{"compound": "antifluorite lithium selenide", "method": "r2SCAN shifted to the HSE06 gap", "direct absorption onset at α = 10 μm⁻¹ [eV]": 5.19, "absorption coefficient at 589 nm from direct transitions [per μm]": 0.00, "limiting efficiency of a 0.5-micrometre-thick solar cell based on the direct absorption spectrum [%]": 0.0}
{"compound": "B7BrCr3O13", "space_group": "F-43c", "method": "r2SCAN+U shifted to the HSE06 gap", "direct absorption onset at α = 10 μm⁻¹ [eV]": 6.31, "absorption coefficient at 589 nm from direct transitions [per μm]": 0.00, "limiting efficiency of a 0.5-micrometre-thick solar cell based on the direct absorption spectrum [%]": 0.0}